Computed values

MgHg2ZnSe4 [R3m] (+1.6% uniaxial strain along [0001]) was studied in DFT-PBEsol (remark: without LO-TO splitting), where its top zone-centre optical mode equals 286 1/cm.

AlGaAsSb [Cc, monoclinic] was studied in HISS, where its volume per atom equals 25 Å³/atom.

Zn3WN4 [I-42m] was studied in DFT-PBEsol, where its static relative permittivity equals 13.

Sn3C2Ge [Cm] was studied in r2SCAN+SOC, where its electronic DOS in a window of about ±0.4 eV centered on the Fermi energy equals 0.061 states/eV per atom.

Within DFT-PBEsol, BaSrW2O8 [I-4] is found to have a static relative permittivity of 10.

Within DFT-PBEsol, ScPd<sub>2</sub>Cu [P4/mmm, tetragonal] is found to have a θ<sub>D</sub> from the mean sound velocity of 362.1 K.

Within DFT-PBEsol, Cs<sub>2</sub>PbCl<sub>2</sub>Br<sub>2</sub> [I4/mmm, tetragonal] is found to have a volume per atom of 40 Å³/atom.

Ru5Cu [P-6m2] was studied in DFT-PBEsol, where its K<sub>0</sub> equals 298 GPa.